Computed values

Q: What does HSE06 hybrid DFT give for a defect pair of Si replacing Hf and the O self-interstitial (Si_{Hf}–O_{i}) in ordered Hf0.5Zr0.5O2 (Pc) (polar orthorhombic phase, Hf and Zr in alternate (001) planes, charge -1, spin 1/2, about C1 symmetry, nucleus: Zr with 8 O at 2.10 to 2.39 Å, 2.14 Å from the atom with the most spin) (remark: this charge is never the stable one; the sign means little, as η is near 1)?
A: The ⁹¹Zr nuclear quadrupole coupling constant (NQCC) is 37.2 MHz and the η_EFG is 0.98.

Q: What does r2SCAN on HSE06 geometries give for a defect pair of N replacing O and Si replacing Zr (N_{O}–Si_{Zr}) in monoclinic O2Zr (P21/c) (charge 0, spin 1/2, on the O site with 4 Zr at a mean 2.21 Å, about C1 symmetry, nucleus: Zr with 6 O at 2.00 to 2.27 Å and 1 N at 2.86 Å, 2.86 Å from the atom with the most spin) (remark: this charge is never the stable one)?
A: The ⁹¹Zr nuclear quadrupole coupling constant (NQCC) is -54.7 MHz and the atomic spin population (Voronoi partitioning) is 0.003 electrons.

Task: estimate the HSE06 hybrid DFT result for an oxygen divacancy (Vac_{O}–Vac_{O}) in zircon (O4SiZr) (charge -3, spin 1/2, about C1 symmetry, nucleus: Zr with 6 O at 2.13 to 2.72 Å and 1 Zr at 3.09 Å, 3.09 Å from the atom with the most spin) (remark: not checked against measurements).
Answer: ⁹¹Zr nuclear quadrupole coupling constant (NQCC) -36.7 MHz and η_EFG 0.24

Q: What does r2SCAN on HSE06 geometries give for a defect pair of Hf replacing Al and Zr replacing Al (Hf_{Al}–Zr_{Al}) in α-Al2O3 (R-3c) (charge -1, spin 1/2, about C1 symmetry, nucleus: Zr with 6 O at 2.08 to 2.23 Å, part of the defect and with the most spin) (remark: not checked against measurements)?
A: The ⁹¹Zr nuclear quadrupole coupling constant (NQCC) is 32.1 MHz.